First-principles data

Compound & Case & Theory & Ta-Cl distance to the leaving ligand in the reactant [Å] & Total Wiberg-Mayer bond order to the leaving ligand & Relaxed force constant of the bond that breaks [N/m] & Bader charge on the leaving ligand in the reactant [e] & Electronic dissociation energy to unrelaxed fragments [kJ/mol] \\
\hline
the gas-phase reaction TaCl5 → TaCl4 + Cl & - & PBE0-D3(BJ) & 2.313 & 0.95 & 227 & -0.55 & 439 \\
gas-phase reaction TaCl4(Me-amd) → TaCl3(Me-amd) + Cl & Me-amd: N,N'-dimethylacetamidinato & PBE0-D3(BJ) & 2.344 & 0.87 & 183 & -0.60 & 447 \\
gas-phase reaction TaCl2(NH2)3 → TaCl(NH2)3 + Cl & - & PBE0-D3(BJ) & 2.350 & 0.84 & 185 & -0.63 & 510 \\